* SrPdIn6 (space group No. 123): DFT-r2SCAN electrons per atom (filled shells, Pd 4d) 9.3, band centre from the Fermi level (filled shells, Pd 4d) -3.38 eV, electrons per atom (filled shells, In 5s) 1.1, band centre from the Fermi level (filled shells, In 5s) -5.93 eV, electrons per atom (filled shells, In 5p) 2.2, band centre from the Fermi level (filled shells, In 5p) -3.13 eV
* Ca7SiN6 (space group No. 60): DFT-r2SCAN electrons per atom (filled shells, Si 3p) 1.1, band centre from the valence band top (filled shells, Si 3p) -3.29 eV, electrons per atom (filled shells, N 2p) 4.8, band centre from the valence band top (filled shells, N 2p) -1.26 eV
* Pb2TiO(AsO4)2 (space group No. 14): DFT-r2SCAN electrons per atom (filled shells, As 4s) 0.5, band centre from the valence band top (filled shells, As 4s) -8.72 eV, electrons per atom (filled shells, As 4p) 1.2, band centre from the valence band top (filled shells, As 4p) -4.98 eV, electrons per atom (filled shells, O 2p) 4.9, band centre from the valence band top (filled shells, O 2p) -2.68 eV
* SmCo3Ga2 (space group No. 191): DFT-r2SCAN electrons per atom (filled shells, Ga 4p) 2.4, band centre from the Fermi level (filled shells, Ga 4p) -3.55 eV
* FrFe(SeO4)2 (space group R-3): r2SCAN+U electrons per atom (filled shells, Fe 3d) 5.6, band centre from the valence band top (filled shells, Fe 3d) -5.53 eV, electrons per atom (filled shells, Se 4p) 1.4, band centre from the valence band top (filled shells, Se 4p) -5.21 eV, electrons per atom (filled shells, O 2p) 4.9, band centre from the valence band top (filled shells, O 2p) -2.14 eV
* SrAl2SnSi (space group No. 156): DFT-r2SCAN electrons per atom (filled shells, Al 3p) 1.9, band centre from the Fermi level (filled shells, Al 3p) -4.26 eV, electrons per atom (filled shells, Sn 5s) 1.3, band centre from the Fermi level (filled shells, Sn 5s) -7.53 eV, electrons per atom (filled shells, Sn 5p) 3.4, band centre from the Fermi level (filled shells, Sn 5p) -2.48 eV
* Sr2Ag3AuSb4 (space group No. 115): r2SCAN+rVV10 electrons per atom (filled shells, Sb 5p) 4.0, band centre from the Fermi level (filled shells, Sb 5p) -3.10 eV
* Sr2Ni4InSn3 (space group No. 115): DFT-r2SCAN electrons per atom (filled shells, Sn 5s) 1.5, band centre from the Fermi level (filled shells, Sn 5s) -7.61 eV, electrons per atom (filled shells, Sn 5p) 3.2, band centre from the Fermi level (filled shells, Sn 5p) -2.72 eV